Computed values

With ωB97X-D3(BJ), we obtain for gaseous Bi(SiH3)2⁻ (singlet, anion of: bis(silyl)bismuth) a Bi-Si distance (center to ligand) of 2.565 Å and a Si-Bi-Si angle of 86 degrees.